Simulation summary

* Lu2WO6(001) [P2/c] covered by CdS(110) [F-43m]: r²SCAN+rVV10 with HSE06 band edges VBO (film − the substrate) 1.87 eV, CBO (film − the substrate) -0.77 eV
* CdSe(110) [F-43m] covered by TaRuSb(110) [F-43m]: r²SCAN+rVV10 with HSE06 band edges VBO (film − the substrate) 1.46 eV, CBO (film − the substrate) 1.32 eV
* HfSe2(0001) [P-3m1] covered by AgCuS(001) [Cmcm]: r²SCAN+rVV10 with HSE06 band edges VBO (film − the substrate) 0.04 eV, CBO (film − the substrate) 0.17 eV
* Ho2O3(110) [Ia-3] covered by Ga2Se3(010) [Cc]: r²SCAN+rVV10 with HSE06 band edges (remark: 4f levels left out) VBO (film − the substrate) 2.65 eV, CBO (film − the substrate) -0.83 eV
* Sr3SiO(100) [Pnma] covered by ZnWO4(110) [P2/c]: r²SCAN+rVV10 with HSE06 band edges VBO (film − the substrate) -4.33 eV, CBO (film − the substrate) -0.67 eV
* P-421m BaS3(001) on Fm-3m KBr(100): r²SCAN+rVV10 with HSE06 band edges VBO (film − the substrate) 0.00 eV, CBO (film − the substrate) -3.06 eV
* Imma Zn2SnO4(010) [spinel (110)] on Pn-3m Cu2O(110): r²SCAN+rVV10 with HSE06 band edges VBO (film − the substrate) -1.55 eV, CBO (film − the substrate) -0.68 eV
* ZnSiAs2(110) [I-42d] covered by AlGaAs2(112) [P-4m2] [zincblende (110)], coincidence cell 3: r²SCAN+rVV10 with dielectric-dependent hybrid r²SCAN band edges (remark: not checked against measurements) VBO (film − the substrate) -0.15 eV, CBO (film − the substrate) -0.07 eV
* InSb(110) [F-43m] covered by TiS3(10-1) [P21/m]: r²SCAN+rVV10 with HSE06 band edges VBO (film − the substrate) -0.65 eV, CBO (film − the substrate) 0.34 eV
* P63mc InN(11-20) on P4mm BaTiO3(110): HSE06 (remark: this method missed its lab check) VBO (film − the substrate) 1.62 eV, CBO (film − the substrate) -0.97 eV
* Ba3W2O9(11-20) [R-3c] covered by ZrO2(110) [P21/c]: r²SCAN+rVV10 with HSE06 band edges VBO (film − the substrate) 0.13 eV, CBO (film − the substrate) 0.41 eV
* SiGe(110) [F-43m] covered by InGaP2(112) [P-4m2] [zincblende (110)], coincidence cell 2: r²SCAN+rVV10 with dielectric-dependent hybrid r²SCAN band edges (remark: not checked against measurements) VBO (film − the substrate) -0.71 eV, CBO (film − the substrate) 0.17 eV